{"compound": "bare TiN(100) versus amorphous SiO2 with 4.1 OH per nm²", "system": "initial uptake of tricarbonyl(trimethylenemethane)ruthenium after the inhibitor pyrrole (100 Pa; a layer with a one-molecule gap in each cell wherever it stays), partial pressure of the precursor: 10 Pa", "method": "transition-state theory on optB88-vdW//r²SCAN+rVV10 (no better than guessing on published processes)", "remark": "r2SCAN+rVV10 missed its lab check on sticking probabilities; first steps on ideal surfaces, not a film's selectivity; one patch of a glass that a learned potential made; the limits are for a further step that takes 1 s or no time; the reference surface relaxed to a lower form; the slab has a lower form; this approach missed its lab check on selectivity; uptake on SiO2 is rough; uptake on TiN(100) is rough", "lower limit of log10 of the uptake rate on TiN(100) over that on SiO2 at 150 °C": -5.8, "lower limit of log10 of the uptake rate on TiN(100) over that on SiO2 at 250 °C": -4.7, "lower limit of log10 of the uptake rate on TiN(100) over that on SiO2 at 350 °C": -3.7, "upper bound on log10(r_TiN(100)/r_SiO2) at 150 °C": 4.6, "upper bound on log10(r_TiN(100)/r_SiO2) at 250 °C": 2.4, "upper bound on log10(r_TiN(100)/r_SiO2) at 350 °C": 4.4}